{"compound": "threefold-coordinated Ge atom with one dangling bond and three Ge neighbours, near the interface between GeO2 and Ge(110)", "system": "0.8 Å into the Ge from interface 2, total charge 0, reaction: Ge• + H2 → Ge-H + H", "method": "r2SCAN+rVV10 + transition-state theory with a kT/h prefactor", "remark": "one path at one site in one model; the released atom ends up bonded, not free; not checked against measurements", "log10 of the zero-point-corrected forward rate per second (at 125 °C)": -1.0, "log10 of the zero-point-corrected forward rate per second (at 400 °C)": 4.9, "log10 of the zero-point-corrected reverse rate per second (at 125 °C)": 4.5, "log10 of the zero-point-corrected reverse rate per second (at 400 °C)": 8.2}
{"compound": "an O vacancy near the interface of Al2O3 on 4H-SiC(0001)", "system": "3.4 Å into the amorphous Al2O3 from interface 1, the Si face, (0001), of 4H-SiC against Al2O3, total charge +1, reaction: H in the O vacancy → the vacancy + H on a nearby anion", "method": "HISS + transition-state theory with a kT/h prefactor", "remark": "one path at one site in one model; may include a change elsewhere in the stack; more than one step, with one saddle converged; not checked against measurements", "log10 of the zero-point-corrected forward rate per second (at 125 °C)": -24.6, "log10 of the zero-point-corrected forward rate per second (at 400 °C)": -9.1}
{"compound": "V_S near the a-HfO2/1L-MoS2 interface", "system": "1.5 Å into the monolayer MoS2 from interface 2, total charge 0, reaction: the S vacancy + H2 → 2 H on its cations", "method": "HISS + transition-state theory with a kT/h prefactor", "remark": "one path at one site in one model; a lower spin state wasn't relaxed; not checked against measurements", "log10 of the zero-point-corrected forward rate per second (at 125 °C)": 7.6, "log10 of the zero-point-corrected forward rate per second (at 400 °C)": 10.0, "log10 of the zero-point-corrected reverse rate per second (at 125 °C)": 1.5, "log10 of the zero-point-corrected reverse rate per second (at 400 °C)": 6.4}
{"compound": "Si dangling bond back-bonded to three C atoms near the SiO2/4H-SiC(11-20) interface", "system": "0.8 Å into the 4H-SiC from interface 1, total charge +1, reaction: Si-H + H on an anion → bare Si + H2", "method": "HSE06 + transition-state theory with a kT/h prefactor", "remark": "one path at one site in one model; the H2 is bound to the site; this method missed its lab check", "log10 of the zero-point-corrected forward rate per second (at 125 °C)": 3.0, "log10 of the zero-point-corrected forward rate per second (at 400 °C)": 7.3}
{"compound": "dangling bond of O3≡Si• type near the Si(110)/SiO2 interface", "system": "4.3 Å into the amorphous SiO2 from interface 2, total charge 0, reaction: Si-H + HCl → Si-Cl + H2", "method": "HISS + transition-state theory with a kT/h prefactor", "remark": "one path at one site in one model; the reactants have a lower arrangement; not checked against measurements", "log10 of the zero-point-corrected forward rate per second (at 125 °C)": -1.3, "log10 of the zero-point-corrected forward rate per second (at 400 °C)": 4.7}
{"compound": "HfO2/SiO2 stack on Si(110)", "system": "Si dangling bond (backed by three Si, a centre of the Pb family) near the interface, 0.6 Å into the Si from interface 4, the lower (110) face of Si against SiO2, total charge 0, reaction: Si• + H2 → Si-H + H", "method": "r2SCAN + transition-state theory with a kT/h prefactor", "remark": "one path at one site in one model; the released atom ends up bonded, not free; the same calculation in HSE06 missed its lab check", "log10 of the zero-point-corrected forward rate per second (at 125 °C)": 3.1, "log10 of the zero-point-corrected forward rate per second (at 400 °C)": 7.3, "log10 of the zero-point-corrected reverse rate per second (at 125 °C)": 4.3, "log10 of the zero-point-corrected reverse rate per second (at 400 °C)": 8.0}
{"compound": "N3≡Ga• dangling bond near the SiO2/Al0.25Ga0.75N polar-face interfaces", "system": "0.6 Å into the Al0.25Ga0.75N from interface 1, the metal face, (0001), of Al0.25Ga0.75N against SiO2, total charge 0, reaction: among the atoms of Ga• + H2S, a step that breaks Ga-O and S-H and forms Al-S, Ga-O and O-H", "method": "RPBE + transition-state theory with a kT/h prefactor", "remark": "one path at one site in one model; a more direct path may be much lower; not checked against measurements", "log10 of the zero-point-corrected forward rate per second (at 125 °C)": 3.7, "log10 of the zero-point-corrected forward rate per second (at 400 °C)": 7.7, "log10 of the zero-point-corrected reverse rate per second (at 125 °C)": 0.4, "log10 of the zero-point-corrected reverse rate per second (at 400 °C)": 5.7}
{"compound": "Ge dangling-bond centre with two Ge and one Si neighbours near the interface of SiO2 and relaxed Si0.25Ge0.75(001)", "system": "0.5 Å into the Si0.25Ge0.75 from interface 2, total charge 0, reaction: Ge• + NH3 → Ge-NH2 + H", "method": "RPBE + transition-state theory with a kT/h prefactor", "remark": "one path at one site in one model; the bonds that change differ from those named; the released atom ends up bonded, not free; the reactants have a lower arrangement; not checked against measurements", "log10 of the zero-point-corrected forward rate per second (at 125 °C)": 3.5, "log10 of the zero-point-corrected forward rate per second (at 400 °C)": 7.6}
{"compound": "a regular Si-N bond near the interface of Si4O5N2 on Si(001)", "system": "0.9 Å into the Si from interface 1, total charge 0, reaction: Si-N + H2O → Si-OH + H-N", "method": "HSE06 + transition-state theory with a kT/h prefactor", "remark": "one path at one site in one model; the bonds that change differ from those named; not checked against measurements", "log10 of the zero-point-corrected forward rate per second (at 125 °C)": -35.8, "log10 of the zero-point-corrected forward rate per second (at 400 °C)": -15.6, "log10 of the zero-point-corrected reverse rate per second (at 125 °C)": -16.9, "log10 of the zero-point-corrected reverse rate per second (at 400 °C)": -4.5}
{"compound": "regular Si-O bond near the interface of SiO2 on Si0.5Ge0.5(001) strained to Si", "system": "0.6 Å into the Si0.5Ge0.5 from interface 1, total charge 0, reaction: Si-O + HF → Si-F + H-O", "method": "HSE06 + transition-state theory with a kT/h prefactor", "remark": "one path at one site in one model; not checked against measurements", "log10 of the zero-point-corrected forward rate per second (at 125 °C)": 0.8, "log10 of the zero-point-corrected forward rate per second (at 400 °C)": 6.0, "log10 of the zero-point-corrected reverse rate per second (at 125 °C)": 7.7, "log10 of the zero-point-corrected reverse rate per second (at 400 °C)": 10.1}
{"compound": "missing oxygen atom near the interface of o-HfO2(100) on a-SiO2", "system": "5.0 Å into the amorphous SiO2 from interface 1, total charge 0, reaction: Si-Si + H2O → Si-OH + H-Si", "method": "r2SCAN + transition-state theory with a kT/h prefactor", "remark": "one path at one site in one model; may include a change elsewhere in the stack; the start differs between HSE06 and r2SCAN; not checked against measurements", "log10 of the zero-point-corrected forward rate per second (at 125 °C)": -2.4, "log10 of the zero-point-corrected forward rate per second (at 400 °C)": 4.1}
{"compound": "missing oxygen atom near the interface of o-Hf0.5Zr0.5O2(100) on a-Al2O3", "system": "0.0 Å into the amorphous Al2O3 from interface 1, total charge +2, reaction: H in the O vacancy + H on a nearby anion → the vacancy + H2", "method": "HSE06 + transition-state theory with a kT/h prefactor", "remark": "one path at one site in one model; not checked against measurements", "log10 of the zero-point-corrected forward rate per second (at 125 °C)": 0.0, "log10 of the zero-point-corrected forward rate per second (at 400 °C)": 5.5}
{"compound": "a Ga dangling bond (backed by three As) near the interface of Al2O3 on In0.5Ga0.5As(110)", "system": "1.2 Å into the In0.5Ga0.5As from interface 1, the upper (110) face of In0.5Ga0.5As against Al2O3, total charge 0, reaction: Ga-H + H2O → Ga-OH + H2", "method": "r2SCAN+rVV10 + transition-state theory with a kT/h prefactor", "remark": "one path at one site in one model; not checked against measurements", "log10 of the zero-point-corrected forward rate per second (at 125 °C)": 3.6, "log10 of the zero-point-corrected forward rate per second (at 400 °C)": 7.6}
{"compound": "oxygen vacancy close to the interface between amorphous Al2O3 and (-201) β-Ga2O3", "system": "1.0 Å into the amorphous Al2O3 from interface 2, total charge 0, reaction: the O vacancy + H2 → 2 H on its cations", "method": "r2SCAN + transition-state theory with a kT/h prefactor", "remark": "one path at one site in one model; not checked against measurements", "log10 of the zero-point-corrected forward rate per second (at 125 °C)": 2.3, "log10 of the zero-point-corrected forward rate per second (at 400 °C)": 6.9, "log10 of the zero-point-corrected reverse rate per second (at 125 °C)": -21.5, "log10 of the zero-point-corrected reverse rate per second (at 400 °C)": -7.2}
{"compound": "an N dangling bond (backed by three Ga) near the interface of Al2SiO5 on GaN(0001)", "system": "1.0 Å into the GaN from interface 2, the N face, (000-1), of GaN against Al2SiO5, total charge 0, reaction: N-H → bare N + H on a nearby anion", "method": "RPBE + transition-state theory with a kT/h prefactor", "remark": "one path at one site in one model; not checked against measurements", "log10 of the zero-point-corrected forward rate per second (at 125 °C)": -9.3, "log10 of the zero-point-corrected forward rate per second (at 400 °C)": 0.0}
{"compound": "near-interface oxygen vacancy in a-Al2O3/a-SiO2", "system": "0.9 Å into the amorphous SiO2 from interface 1, total charge 0, reaction: Si-Si + HF → Si-F + H-Si", "method": "RPBE + transition-state theory with a kT/h prefactor", "remark": "one path at one site in one model; not checked against measurements", "log10 of the zero-point-corrected forward rate per second (at 125 °C)": -10.4, "log10 of the zero-point-corrected forward rate per second (at 400 °C)": -0.7, "log10 of the zero-point-corrected reverse rate per second (at 125 °C)": -7.1, "log10 of the zero-point-corrected reverse rate per second (at 400 °C)": 1.3}